Formula  Space group  Case  Method  Remark  Result
Mn(HSO$_4$)(H$_2$O)$_5$⁺ (aq)  -  octahedral, sextet, ligand bound by 1 sulfuryl O, protonated at sulfuryl O; ligand, in any protonation state: sulfate  B3LYP-D4/C-PCM with no outer waters  -  bond length from Mn to the ligand's sulfuryl O 2.198 Å; shortest bond length from Mn to water 2.193 Å; longest bond length from Mn to water 2.294 Å
YAG (YAG)  -  palladium at the yttrium position (Pd$_{\mathrm{Y}}$)  HSE06 hybrid DFT  -  distance from the Pd atom to its nearest neighbour, O (charge +2) 1.94 Å; displacement of the Pd atom from the lattice site (charge +2) 0.54 Å; distance from the Pd atom to its nearest neighbour, O (charge +1) 1.97 Å; displacement of the Pd atom from the lattice site (charge +1) 0.59 Å; distance from the Pd atom to its nearest neighbour, O (charge 0) 2.00 Å; displacement of the Pd atom from the lattice site (charge 0) 0.49 Å
reaction Ti(NH2)Cp2* → TiCp2* + NH2* on N/Ti-terminated TiN(100)  -  -  harmonic transition-state theory on rev-vdW-DF2  this method missed its lab check on barriers  log10 of the forward rate constant in s⁻¹ (200 °C) -3.9; log10 of the forward rate constant in s⁻¹ (300 °C) -0.9; log10 of the forward rate constant in s⁻¹ (400 °C) 1.3; log10 of the backward rate constant in s⁻¹ (300 °C, per site at unit coverages) 10.2
Re  P63/mmc  free-standing 0.77 nm diameter [10-10] nanowire, 15 atoms per repeat, 300 K, current along the wire, by projection on atomic spheres  r2SCAN meta-GGA  -  share of the ballistic conductance (on the undercoordinated atoms) 96.0 %